## AgLaRu2Ge2 in P4mm
DFT-PBEsol results
volume: 18.8 Å³ per atom

## Mn$_{2}$CoZn in P4mm, under biaxial strain of -0.75% in the (100) plane
PET-OMat-S (machine-learned potential) results
lowest optical phonon at the zone centre (negative if imaginary): 176.9 cm⁻¹

## Cd$_{5}$Be$_{3}$Se$_{4}$Te$_{4}$ in R3m
DFT-PBEsol results
volume: 26.6 Å³ per atom

## Ga2MoVHf2 in P-4m2, tetragonal
DFT-HSE06 results
volume: 17.0 Å³ per atom